TPSS predicts that PtPd6Hg (space group P4/mmm) has an electronic density of states near the Fermi level (within about 0.2 eV) of 1.627 states/eV per atom.
HSE06 gives La6IrO12 (space group R-3, No. 148) (under biaxial strain of +1% in the (0001) plane) (remark: doubtful: the run may have ended in a false, metastable or unconverged electronic or spin state) an absorption edge at α = 10 μm⁻¹ of 1.599 eV, a spectral reflectance at 589 nm of 20.03 %, a refractive index at 589 nm of 1.989, an extinction coefficient k at 589 nm of 1.007, a refractive index at 193 nm of 2.465 and an extinction coefficient k at 193 nm of 0.923.
PET-OMat-S (machine-learned potential) predicts that YMnOTe2 (space group C2/m) has a softest optical mode frequency at q = 0 (negative if unstable) of 44.55 cm-1.
PBEsol gives Sc6CuTeSe (space group P-62m, No. 189) an atomic volume of 20.2 Å³/atom.
MN15-L gives Ba2NiPtS6 (space group P3m1, No. 156) a theoretical smallest direct gap of 0.656 eV.
PET-OMAD-S (machine-learned potential) predicts that LaLiCdAs2 (space group P3m1, No. 156) (under biaxial strain of +0.75% in the (0001) plane) has a strain energy of 0.843 meV/atom and a mean biaxial stress (tension positive) of 0.734 GPa.
HSE06+D3(BJ) gives C12H10Cl2HgN2O4 (space group P-1, No. 2) a formation energy per atom of -0.37 eV atom⁻¹.
PBEsol predicts that Sc4P3Bi (space group Pm-3m, No. 221) (with the lattice vectors of Y4P3Bi) has a polycrystalline longitudinal sound velocity of 4.607 km s⁻¹, a polycrystalline transverse sound velocity of 2.914 km s⁻¹ and a θD from elastic constants of 330.4 K.